Calculations on trigonal Cd2 H2 O3 (P-3m1) with r²SCAN+D4 yield a static εr of 10.3.
With HSE06, we obtain for orthorhombic Hg2 O4 Si1 (Pnma) a static εr of 12.5.
Calculations on NaNbO3 (R3c) with r²SCANh yield a static εr of 36.7. Experimentally, NaNbO3 (perovskite, Pbcm) has a static permittivity of 350.
With r²SCANh, we obtain for Cu2CdSiSe4 (I-42m) a static εr of 10.0.
With r2SCAN, we obtain for pyrochlore Nd2Sn2O7 a static εr of 17.0.
Calculations on triclinic Ca3 La2 O12 Sb2 Sr1 (P1) with r²SCANh yield a static εr of 16.8.
Calculations on chalcopyrite ZnSiAs2 (I-42d) with r²SCANh yield a static εr of 11.8.
Calculations on trigonal S2 Zr1 (P-3m1) with HSE06+D3 yield a static εr of 27.9. Measurements on it find a static permittivity of 34.5 (CdI2 type, in the basal plane, 298 K, from oscillator fit to reflectance, infrared reflectance).
With HSEsol, we obtain for monoclinic Cd1 Mg2 Te3 (Cc) a static εr of 8.0.
Calculations on tetragonal Be1 Cd1 P4 Sn2 (I-4) with r²SCANh yield a static εr of 11.9.
Calculations on MgFeO(BO3) warwickite with r²SCAN+U, with HSE06's ε∞ yield a static εr of 11.8.
With r2SCAN, we obtain for orthorhombic Er3 Ga1 S6 (Cmc2_1) a static εr of 12.8.